the Al2NiPt (110) surface in P4/mmm, no. 123 (film 8.4 angstroms in thickness) was studied in DFT-PBEsol, where its mean distance to the nearest neighbour equals 2.486 Å, its distance between the film's outermost nuclei equals 6.446 Å and its shortest distance between two atoms equals 2.387 Å.

Ba4SO3 in Pm-3m was studied in DFT-PBE, where its calculated band gap equals 1.88 eV.

Within DFT-r2SCAN, the (100) surface of RbAlO2 in Pna21 (8.5 Å film) (remark: doubtful: it includes the strain energy of another functional's geometry) is found to have a surface energy of 0.76 J/m2.

Within DFT-PBEsol, a neutral Pb-on-Cd antisite (next to 6 Te) in Pb3Cd2S3Te2 in Cm (30-atom cell, from the pure elements) (remark: doubtful) is found to have a formation energy of 0.06 eV.

Within DFT-PBEsol, a Zn atom occupying a Co lattice site (Zn_{Co}) in NiCoSi4 in Pmmn, no. 59 (1-in-4 replacement) is found to have a lattice constant a of 3.826 Å, a lattice constant b of 5.408 Å, a lattice constant c of 7.617 Å, a mean distance from the doped site to its 8 nearest neighbours of 2.446 Å and a change in volume per atom of 3.831 %.

Nb substituting for Zr (site 1 of 2) in HfZr2TiSi4 in Pm (12.5% Nb) was studied in PW91, where its density of states within about 0.4 eV of the Fermi level equals 0.358 states/eV per atom.

Rb3CsI2Br2 in I4/mmm, no. 139 was studied in DFT-PBE, where its lattice constant a equals 7.427 Å, its lattice constant c equals 14.66 Å, its density equals 3.299 g/cm³, its mean distance to the nearest neighbour equals 3.633 Å and its mean distance from Rb to its 6 nearest neighbours equals 3.687 Å.

the NiCoAs2 (11-20) surface in P-3m1, no. 164 (film 7.2 angstroms in thickness) was studied in DFT-PBE, where its work function equals 4.96 eV.

NiRu5Ti4 in P4/mmm, no. 123 was studied in DFT-PBE, where its density of states within about 0.4 eV of the Fermi level equals 0.745 states/eV per atom, its spin polarisation near the Fermi level equals -13.42 % and its largest spin moment on one atom equals 0.613 μB.

Within RPBE, a Co atom occupying a Ni lattice site (Co_{Ni}) (site 2 of 3) in Ni3PtSi4 in Pm, no. 6 (-1.2% biaxial strain in the (010) plane (indexed on the ordered cell), 8.33% Co doping) is found to have a density of states within about 0.4 eV of the Fermi level of 0.301 states/eV per atom.

the VFe2N3 (11-20) surface in P3m1, no. 156 (film 6.0 angstroms in thickness) was studied in DFT-PBE (remark: doubtful), where its work function equals 4.61 eV.

WPtNi in Imm2 was studied in PET-OMat-S (machine-learned potential), where its formation energy equals -0.24 eV/atom.